{"compound": "La4AsTe3", "space_group": "R-3m", "system": "(10-10) surface, 3.8 Å film", "method": "DFT-PBEsol", "density of states within about 0.2 eV of the Fermi level [states/eV per atom]": 1.048}
{"compound": "Cu6La2Sr", "space_group": "P6/mmm, No. 191", "method": "DFT-r2SCAN", "density of states within about 0.2 eV of the Fermi level [states/eV per atom]": 0.624}
{"compound": "BaMnFeP2", "system": "(100) film, about 8 Å thick, with V for the outermost Mn", "method": "DFT-PBEsol", "density of states within about 0.2 eV of the Fermi level [states/eV per atom]": 0.715, "spin polarisation near the Fermi level [%]": -20.76, "largest spin moment on one atom [μB]": 1.879}
{"compound": "IrMg3Y3Zn2(10-10) slab", "space_group": "P-62m, No. 189", "system": "18.5 Å slab", "method": "DFT-HSE06", "density of states within about 0.2 eV of the Fermi level [states/eV per atom]": 0.822}